Computed values

When Ag7In2Mg3(114) surface (I4/mmm) is calculated with DFT (r2SCAN), the surface energy per unit area is 0.9 J/m2.

We ran the study of a defect in DD-RSH-CAM (with r2SCAN+rVV10's lattice and size correction) on Na replacing Se (Na_Se) in β-InSe and found that its EC − ED (DD-RSH-CAM) is 0.40 eV, its DD-RSH-CAM acceptor ionisation energy of the defect, measured from the valence band edge is 1.50 eV and its deepest defect level from the nearest band edge (DD-RSH-CAM) is 0.40 eV.

We ran RPBE on Nb3S3Ta6Te2(001) surface (P21/m) and found that its ΔE_ads of undissociated H2O at the RPBE level is -0.37 eV.

When Nd2O6PtZn (P21/c) is calculated with hybrid DFT (HSE06) (remark: without spin-orbit coupling), the n-type Fermi surface complexity factor Nv*K* from HSE06 is 2, the HSE06 electron effective mass along the lightest direction is 1.01 m_e, the maximum eigenvalue of the electron effective mass tensor at the HSE06 level is 1.53 m_e, the smallest HSE06 direct gap between the first and second conduction bands near the band edge is 0.00 eV, the assured Nv*K* for electrons (HSE06) is 2 and the assured HSE06 electron DOS effective mass is 1.92 m_e.

When a dilute P solute in HfNb2C2 (Immm) is calculated with DFT (r2SCAN), the E_sol(P_C) is -0.48 eV, the enthalpy of solution of P substituting for C at the solubility limit is 2.12 eV and the volume change per P atom substituting for C is 10.4 Å^3.

We ran r2SCAN+rVV10 on Ag2HgSSnTe3 (Cm) and found that its volume is 31 Å^3/atom.

We ran DFT (r2SCAN) on Co2Re5 (R-3m) and found that its volume is 14 Å^3/atom.

As measured, SrMoO4 (I41/a) has a shear modulus of 33.4 GPa (Hill average from single-crystal elastic constants, ultrasonic pulse) and a Young's modulus of 87 GPa. When scheelite-type SrMoO4 (I41/a) is calculated with r2SCAN+rVV10, the shear elastic modulus is 37 GPa and the Young's modulus E is 96 GPa.

We ran r2SCAN+U+rVV10 on double perovskite La2NiO6Ti and found that its volume is 12 Å^3/atom.

When the (141) surface of Na2MgTe2 (Ibam) is calculated with DFT (r2SCAN) (remark: perhaps lowered by a distortion), the surface energy per unit area is 0.3 J/m2.

When CeSn3(111) surface (Pm-3m) is calculated with DFT (r2SCAN), the ΔE_ads of undissociated H2O at the r²SCAN level is -0.86 eV.

When O vacancy in antifluorite Rb2O (Fm-3m) is calculated with r2SCAN, against HSE06's band edges, the donor level below the CBM is 0.69 eV and the ionization energy of the deepest defect level, measured from the nearer band edge is 0.69 eV.

We ran DFT (r2SCAN) on Al2CaO4(010) surface (P21/m) and found that its E_vac − E_VBM is 5.6 eV.

We ran DFT (PBEsol) on Ir3V(221) surface (Pm-3m) and found that its workfunction is 4.9 eV.

We ran hybrid DFT (HSE06) on O6TeV2 (P42/mnm) and found that its calculated lowest direct bandgap is 2.97 eV, its ρ is 5.66 g/cm^3 and its energy above the convex hull of competing phases is 11 meV per atom.

When Sc5BSe4 (I4/m) is calculated with DFT (r2SCAN), the E_f is -1.6 eV per atom.